Calculated properties

rVV10+U run on cubic LaFeO3 (Pm-3m) finished: density of states within about 0.2 eV of the Fermi level = 0.113 states/eV per atom, spin polarisation near the Fermi level = -16.67 %, largest spin moment on one atom = 4.070 μB; vs observed: LaFeO3 (Pnma): ordered moment = 4.6 μB (for Fe)
MGGAC run on TaRhCo (P6_3/mmc), (0001)-plane biaxial strain: +3%, cell clamped out of plane finished: density of states within about 0.2 eV of the Fermi level = 1.020 states/eV per atom
DFT (LDA) run on Hf6CNO (P312), -1.5% uniaxial strain parallel to [1-100] finished: density of states within about 0.2 eV of the Fermi level = 0.674 states/eV per atom
DFT (r2SCAN) run on Ti3Si (Pmmn) finished: density of states within about 0.2 eV of the Fermi level = 0.682 states/eV per atom
PBEsol+SOC run on Sn3MnO (Pm-3m) finished: density of states within about 0.2 eV of the Fermi level = 0.493 states/eV per atom, largest spin moment on one atom = 4.026 μB, largest orbital moment on one atom, in size = 0.027 μB
DFT (LDA) run on CrPd4 (I4/m) (remark: not the ground state) finished: density of states within about 0.2 eV of the Fermi level = 1.403 states/eV per atom, spin polarisation near the Fermi level = 56.18 %, largest spin moment on one atom = 2.757 μB
DFT (LDA) run on MgPtAgIn (F-43m), constrained to the MgPtCuIn lattice finished: density of states within about 0.2 eV of the Fermi level = 0.270 states/eV per atom, mean Fermi velocity = 12.16 10⁵ m/s
r2SCAN+rVV10 run on Nb2ReZn (P4/mmm) finished: density of states within about 0.2 eV of the Fermi level = 0.628 states/eV per atom, mean Fermi velocity = 3.948 10⁵ m/s
DFT (LDA) run on La3CuN3 (P4/mmm) finished: density of states within about 0.2 eV of the Fermi level = 0.230 states/eV per atom
DFT-PBEsol run on Mn3Ir (Pm-3m) finished: density of states within about 0.2 eV of the Fermi level = 1.412 states/eV per atom, mean Fermi velocity = 3.328 10⁵ m/s, spin polarisation near the Fermi level = 7.49 %, largest spin moment on one atom = 0.278 μB; vs observed: ordered moment = 2.6 μB (L12 (AuCu3 type), for Mn)
DFT (r2SCAN) run on Ba2Au2In (Immm) finished: density of states within about 0.2 eV of the Fermi level = 0.644 states/eV per atom, Drude plasma energy (mean over directions) = 3.581 eV, resistivity times mean free path, ρλ (mean over directions) = 20.02 10⁻¹⁶ Ω m²
DFT-PBEsol run on hexagonal ZrO (P-62m), sheared by +1.8% between the [0001] and [1-100] axes finished: density of states within about 0.2 eV of the Fermi level = 0.053 states/eV per atom, energy relative to the unstrained cell = 1.810 meV/atom, shear stress = 2.551 GPa
hybrid DFT (HSE06) run on FeNiP (P-62m), sheared by +3.6% between the [11-20] and [0001] axes finished: density of states within about 0.2 eV of the Fermi level = 0.208 states/eV per atom, spin polarisation near the Fermi level = 40.73 %, largest spin moment on one atom = 3.210 μB
BLYP run on ZrNiZnAl (P-6m2) finished: density of states within about 0.2 eV of the Fermi level = 0.348 states/eV per atom
r2SCAN+rVV10 run on AuZn5 (P-62m), -0.5% biaxial strain in the (0001) plane finished: density of states within about 0.2 eV of the Fermi level = 0.162 states/eV per atom, energy relative to the unstrained cell = 0.549 meV/atom, mean in-plane stress, positive in tension = -1.088 GPa
DFT (LDA) run on BaAl2Ga2 (I4/mmm), on the lattice of BaAl2Sn2 finished: density of states within about 0.2 eV of the Fermi level = 0.453 states/eV per atom